formula	system	functional	remark	result
bare Cu(100) slab	C atom (bonded to H and 2 C, and to Cu of the surface; one of 3 alike) of intact adsorbed pyridine, surface concentration Γ = 0.99 nm⁻²	r²SCAN+rVV10	-	d_C-H 1.08 Å; min. C-C bond distance 1.42 Å; length of the longest carbon–carbon bond 1.43 Å; adsorbate–surface C–Cu bond length 2.16 Å; height z (z = 0 at the top heavy atom of the adsorbate-free surface) 2.2 Å
β-Si3N4(0001) (6.0 NH2/nm², 6.0 NH/nm²)	C atom (in C12H30HfN3; bonded to 2 H, N and C; one of 6 alike) of the adsorbed product of the step N-H* + Hf(NEt2)4 → N-Hf(NEt2)3* + HNEt2, surface concentration Γ = 0.67 nm⁻²	r²SCAN+rVV10	the product may have lower forms	d_C-H 1.10 Å; d_C-N 1.46 Å; d_C-C 1.53 Å; height z (z = 0 at the top heavy atom of the adsorbate-free surface) 2.9 Å
pristine (0001) facet of α-phase Al2O3	C atom (bonded to H, C and S; C-C 1.36 Å, C-S 1.71 Å) of intact adsorbed thiophene, surface concentration Γ = 0.73 nm⁻²	r²SCAN+rVV10	-	d_C-H 1.08 Å; height z (z = 0 at the top heavy atom of the adsorbate-free surface) 3.1 Å
α-cristobalite SiO2(101) with 4.9 Q³ silanols/nm²	C atom (in C6H16MoN3; bonded to 3 H and C; one of 3 alike) of the adsorbed product of the step O-Mo(NtBu)2(NMe2)* → O-Mo(NtBu)(NMe2)(NH)* + Me2C=CH2 (earlier: Mo(NtBu)2(NMe2)2 binds at O-H and loses NMe2 as HNMe2), surface concentration Γ = 0.61 nm⁻²	r²SCAN+rVV10	the product may have lower forms	d_C-H 1.09 Å; d_C-C 1.53 Å; height z (z = 0 at the top heavy atom of the adsorbate-free surface) 3.1 Å